| crystal | case | theory | density of states within about 0.4 eV of the Fermi level [states/eV per atom] | spin polarisation near the Fermi level [%] | net spin moment of the cell [μB] | largest spin moment on one atom [μB] |
|---|---|---|---|---|---|---|
| D019 MoCo3 | Na substituting for Co, 1 in 18 | PBEsol | 0.937 | -2.13 | 3.069 | 0.373 |